Formula; Symmetry; Method; Result
La2Ni4SnAs3; No. 115; DFT-r2SCAN; Fermi-level DOS including spin-orbit effects 0.55 per eV per atom
Mg2GeS4; No. 121; DFT-r2SCAN; energy separation ΔE to the next valence band 0.25 eV
La2B3C2; No. 10; DFT-r2SCAN; "reflectivity at 450 nm 45 %; reflectivity at 550 nm 46 %; reflectivity at 633 nm 42 %; reflectivity at 650 nm 42 %"
WNi4Pt; F-43m; DFT-r2SCAN; atomic volume 11.8 Å^3/atom